DFT results

| crystal | space group | system | functional | remark | result |
|---|---|---|---|---|---|
| otherwise H-covered Si(110) | - | band of the Si-H stretch of SiH bonded to three Si (one mode per cell) at the reacting site after the step SiH3* → SiH* + H2(g) (at two bonded surface atoms (Ge-SiH3 and Ge-H)), 1.3 nm² cell | rev-vdW-DF2 | the product may have lower forms | harm. freq. 2087 cm⁻¹ |
| ZnSe | - | H in an interstitial position (Hᵢ), charge +1, C3v symmetry, local vibrational mode: the 2nd highest of 2, a bend or wag of H across its bond to Se, 2-fold degenerate | HSE06 at r²SCAN's lattice | - | harmonic vibrational frequency (64-site supercell, single k-point) 383 cm⁻¹ |
| alpha-cristobalite SiO₂ (101) surface carrying 4.9 × 10¹⁴ single silanols/cm² | - | band of the Si-O stretch of OH bonded to Si (mixed with the motion of the slab's own bonds; bend of OH bonded to Si; the higher in wavenumber of 2 such; one mode per cell) at the reacting site after the step O-H* + HfCl4 → O-HfCl3* + HCl, 1.6 nm² cell | DFT (PBEsol) | such values missed their lab check in r2SCAN+rVV10; the product may have lower forms | harm. freq. 953 cm⁻¹ |
| α-Al2O3 | R-3c | C on Al's site next to a vacancy of O, charge +3, C1 symmetry, local vibrational mode: the 3rd highest of 3, mostly of atoms other than the defect's C | PBEsol at r²SCAN's lattice | its lab check passed, but had no case like this | harm. freq. 1073 cm⁻¹ |
| monoclinic HfO2 | P21/c | C on O's site, charge +3, at a 3-fold site of O, C1 symmetry, local vibrational mode: the highest of 2 | RPBE at r²SCAN's lattice | its lab check passed, but had no case like this | harm. freq. 1012 cm⁻¹ |
| β-Si₃N₄ | - | Si-site vacancy paired with H in an interstitial position (V_Si–Hᵢ), charge -3, Cs symmetry, local vibrational mode: the highest of 2 found about its light atoms, mainly a stretch of N-H | RPBE at r²SCAN's lattice | - | harm. freq. 3201 cm⁻¹ |
| GaN | - | Si replacing Ga (Si_Ga), charge +1, C3v symmetry, local vibrational mode: the 2nd highest of 5, mostly of atoms other than the defect's Si | r2SCAN meta-GGA | may lie within the host's longitudinal optical band | harm. freq. 772 cm⁻¹; harmonic vibrational frequency with silicon-30 substituted for the defect's silicon-28 atom 772 cm⁻¹; harmonic vibrational frequency with one ¹⁴N atom 1.78 Å from the defect's Si replaced by ¹⁵N 758 cm⁻¹ |
| 4H-SiC(0001), with one H on each top Si atom | - | band of the bend of SiH bonded to three C (8 modes per cell) at the reacting site after the step Si-H* + MoO2Cl2 → Si-MoO2Cl* + HCl, 1.0 nm² cell | rev-vdW-DF2 | the product may have lower forms; less sure, as it couples to atoms that were held | intensity-weighted ⟨ν̃_harm⟩ 764 cm⁻¹ |